DFT results

La2Co2Ga in Immm, No. 71 by r²SCAN → E_form -0.16 eV/atom
NaYTeS in R3m by r2SCAN+rVV10 → E_form -1.83 eV/atom
Ti3NiRh2GaAl2 in Amm2, No. 38 by r²SCAN → E_form -0.76 eV/atom
Ti4V2In3C3 in C2/c by r²SCAN → E_form -0.68 eV/atom